First-principles data

Calculations on layered hexagonal (held flat) GaN with Sc on 29.2% of the cation sites (stress-free, one quasi-random Ga34Sc14N48 cell) with PBEsol (remark: not checked against measurements) yield an energy difference from the wurtzite phase, E − E_wurtzite of 215.6 meV per formula unit. Calculations on rock-salt GaN co-doped with 16.7 at.% Mg and 16.7 at.% Ti (cation basis) (zero stress, one Ga₃₂Mg₈Ti₈N₄₈ special quasirandom structure (SQS)) with LDA (remark: the same calculation in r2SCAN+rVV10 missed its lab check) yield an energy difference from the wurtzite phase, E − E_wurtzite of 403.4 meV per formula unit. With r2SCAN, we obtain for AlN constrained to the flat-layered hexagonal structure and containing 6.25% Be on a cation basis plus compensating V_N on 2.08% of the N sublattice (zero stress, one Al₄₅Be₃N₄₇ special quasirandom structure (SQS)) (remark: not checked against measurements) an energy difference from the wurtzite phase, E − E_wurtzite of 192.8 meV per formula unit. Calculations on Zn/Hf co-substituted GaN in the layered hexagonal phase, kept flat, with cation-site fractions of 16.7% and 16.7%, respectively (zero stress, one Ga₃₂Zn₈Hf₈N₄₈ special quasirandom structure (SQS)) with PBEsol (remark: not checked against measurements) yield an energy difference from the wurtzite phase, E − E_wurtzite of 265.4 meV per formula unit. Calculations on Zn/Ta co-substituted GaN in the layered hexagonal phase, kept flat, with cation-site fractions of 8.33% and 4.17%, respectively (zero stress, one Ga₄₂Zn₄Ta₂N₄₈ special quasirandom structure (SQS)) with PBEsol (remark: not checked against measurements) yield an energy difference from the wurtzite phase, E − E_wurtzite of 394.2 meV per formula unit. With LDA, we obtain for zinc blende Ga₀.₇₅Sc₀.₂₅N doped with 4.17% In on the cation sites (zero stress, one Ga₃₄Sc₁₂In₂N₄₈ special quasirandom structure (SQS)) (remark: not checked against measurements) an energy difference from the wurtzite phase, E − E_wurtzite of 48.5 meV per formula unit. Calculations on rock-salt AlN co-doped with 12.5 at.% Ca and 12.5 at.% Ti (cation basis) (zero stress, one Al₃₆Ca₆Ti₆N₄₈ special quasirandom structure (SQS)) with PBEsol (remark: the same calculation in r2SCAN+rVV10 missed its lab check) yield an energy difference from the wurtzite phase, E − E_wurtzite of 158.4 meV per formula unit. With HSE06 on r²SCAN+rVV10 geometries, we obtain for Be-substituted ZnO in the layered hexagonal phase, kept flat, with Be at 16.7% cation-site occupancy (zero stress, one Zn₄₀Be₈O₄₈ special quasirandom structure (SQS)) (remark: not checked against measurements) an energy difference from the wurtzite phase, E − E_wurtzite of 177.3 meV per formula unit. Calculations on In-substituted AlN in the layered hexagonal phase, kept flat, with In at 8.33% cation-site occupancy (zero stress, one Al₄₄In₄N₄₈ special quasirandom structure (SQS)) with r2SCAN (remark: not checked against measurements) yield an energy difference from the wurtzite phase, E − E_wurtzite of 276.1 meV per formula unit. With HSE06 on r²SCAN+rVV10 geometries, we obtain for Zn/Zr co-substituted AlN in the layered hexagonal phase, kept flat, with cation-site fractions of 12.5% and 12.5%, respectively (zero stress, one Al₃₆Zn₆Zr₆N₄₈ special quasirandom structure (SQS)) (remark: not checked against measurements) an energy difference from the wurtzite phase, E − E_wurtzite of 164.4 meV per formula unit. Calculations on zinc blende Al₀.₈₃Sc₀.₁₇N doped with 2.08% Gd on the cation sites (zero stress, one Al₃₉Sc₈GdN₄₈ special quasirandom structure (SQS)) with HSE06 on r²SCAN+rVV10 geometries (remark: not checked against measurements) yield an energy difference from the wurtzite phase, E − E_wurtzite of 79.7 meV per formula unit. With LDA, we obtain for rock-salt GaN co-doped with 25 at.% Mg and 25 at.% Si (cation basis) (zero stress, one Ga₂₄Mg₁₂Si₁₂N₄₈ special quasirandom structure (SQS)) (remark: the same calculation in r2SCAN+rVV10 missed its lab check) an energy difference from the wurtzite phase, E − E_wurtzite of 521.1 meV per formula unit.